{"compound": "pristine cobalt (0001) substrate", "system": "surface Co atom (bonded to 9 Co, and to C and O of the adsorbate; level with the adsorbate-free surface's top heavy atom; one of 3 alike) beside intact adsorbed Mo(CO)6, surface coverage 1.19 nm⁻²", "method": "RPBE ΔSCF on r²SCAN+rVV10 geometries", "remark": "its lab check passed, but had no case like this; at best metastable, as a reacted form is lower; about the mean of a spin-split line", "Co 2p3/2 chemical shift referenced to the substrate's own Co 2p3/2 line [eV]": -0.08}
{"compound": "uncovered (111) face of CoSi₂ with a terminal silicon–cobalt–silicon trilayer", "system": "surface Co atom (bonded to 7 Si, and to 2 C of the adsorbate; 0.2 Å below the adsorbate-free surface's top heavy atom) beside intact adsorbed hexafluoroacetylacetone (enol), surface coverage 0.91 nm⁻²", "method": "RPBE ΔSCF on r²SCAN+rVV10 geometries", "remark": "its lab check passed, but had no case like this", "Co 2p3/2 chemical shift referenced to the substrate's own Co 2p3/2 line [eV]": 0.14}